Calculated properties

r²SCAN+rVV10 predicts that the Nb₅Si₂As(310) surface [I4/mcm, no. 140] has a work function Φ of 4.04 eV.
r2SCAN meta-GGA gives a (105)-oriented surface of lanthanum bismuth oxide (La₃BiO₂) [I4/mmm, no. 139] a work function Φ of 2.68 eV.
r2SCAN meta-GGA predicts that a (010)-oriented surface of Mn₂Fe₃Al₃ intermetallic [Immm, no. 71] has a work function Φ of 4.25 eV.
r2SCAN meta-GGA predicts that the YMg₂ Laves phase(112̄0) surface has a work function Φ of 3.63 eV.
r2SCAN meta-GGA predicts that a (0001)-oriented surface of Ra₃Al₅ intermetallic [P6₃/mmc, no. 194] has a work function Φ of 2.20 eV.
r2SCAN meta-GGA gives a (311)-oriented surface of Sc₅Cu₂ intermetallic [C2/c, no. 15] a work function Φ of 2.88 eV.
r2SCAN meta-GGA predicts that a (110)-oriented surface of GdHfRh₂ intermetallic [Fm3̄m, no. 225] has a work function Φ of 3.59 eV.
r2SCAN meta-GGA predicts that the (231) surface of PdZn4 [I4/m] has a work function Φ of 4.42 eV.
r2SCAN meta-GGA predicts that a (012)-oriented surface of TcFe₄ intermetallic [Fmmm, no. 69] has a work function Φ of 4.17 eV.
r2SCAN meta-GGA gives the (11-2) surface of CaMgPt2P2 [P-3m1] a work function Φ of 3.86 eV.
r²SCAN+rVV10 gives a (510)-oriented surface of scandium sulfide (Sc₅S₂) [C2/c, no. 15] a work function Φ of 3.61 eV.
r2SCAN meta-GGA gives a (101̄)-oriented surface of zirconium niobium carbide (ZrNb₅C₆) [C2/m, no. 12] a work function Φ of 3.49 eV.
r2SCAN meta-GGA predicts that a (110)-oriented surface of Mn₂FePb₃ intermetallic [Cmmm, no. 65] has a work function Φ of 4.10 eV.
r²SCAN+D4 predicts that a (041)-oriented surface of titanium telluride (TiTe₅) [Cmcm, no. 63] has a work function Φ of 4.64 eV.
r2SCAN meta-GGA predicts that a (211)-oriented surface of Sc₄Ni₃Ir intermetallic [Im3̄m, no. 229] (non-spin-polarized) has a work function Φ of 3.36 eV.
r2SCAN meta-GGA predicts that a (210)-oriented surface of Fe₅Zn₄ intermetallic [I4/mmm, no. 139] has a work function Φ of 4.16 eV.
r2SCAN meta-GGA gives a (001)-oriented surface of YPdAg intermetallic [Cmcm, no. 63] a work function Φ of 3.82 eV.
r²SCAN+rVV10 gives a (021)-oriented surface of zirconium sulfide (Zr₃S) [Cmcm, no. 63] a work function Φ of 3.78 eV.
r2SCAN meta-GGA gives a (105)-oriented surface of scandium zirconium nitride (Sc₂ZrN₃) [Immm, no. 71] a work function Φ of 1.85 eV.
r2SCAN meta-GGA predicts that a (112̄4)-oriented surface of ZrAgZn intermetallic [P6₃/mmc, no. 194] has a work function Φ of 3.97 eV.
r2SCAN meta-GGA predicts that the Sc₅SiSe₅(101) surface [C2/m, no. 12] has a work function Φ of 3.87 eV.
DFT (PBEsol) predicts that a (101̄2)-oriented surface of Hf₃OsCu₂ intermetallic [P3̄m1, no. 164] has a work function Φ of 4.14 eV.
r2SCAN meta-GGA predicts that the (102) surface of Er2Os [Pnma] has a work function Φ of 3.05 eV.
r2SCAN meta-GGA gives a (110)-oriented surface of nickel silicide (Ni₅Si₂) [Cccm, no. 66] (non-spin-polarized) a work function Φ of 4.81 eV.
r2SCAN meta-GGA predicts that a (011̄2)-oriented surface of PrMg₂Ni₇Al₂ intermetallic [R3̄m, no. 166] (non-spin-polarized) has a work function Φ of 4.34 eV.
r²SCAN+rVV10 gives the Ag₂CuSbSe₄(102) surface [I4̄2m, no. 121] a work function Φ of 5.54 eV.
RPBE gives a (221)-oriented surface of auricupride (Cu₃Au) a work function Φ of 4.49 eV.
r2SCAN meta-GGA predicts that a (102)-oriented surface of Ti₂CoRh intermetallic [P4/mmm, no. 123] has a work function Φ of 4.20 eV.
r2SCAN meta-GGA gives the (12-35) surface of Fe4Ni [R-3m] a work function Φ of 4.18 eV.
r2SCAN meta-GGA predicts that a (101̄0)-oriented surface of Zr₅InBi₃ intermetallic [P6₃/mcm, no. 193] has a work function Φ of 4.07 eV.
DFT (PBEsol) predicts that the Zr₆As₂O(310) surface [C2/m, no. 12] has a work function Φ of 3.77 eV.
Measurements on NiSi (Pnma) find a work function of 4.84 eV (approximate value). DFT (PBEsol) predicts that the (210) surface of B20 NiSi [P213] (no spin) has a work function Φ of 4.78 eV.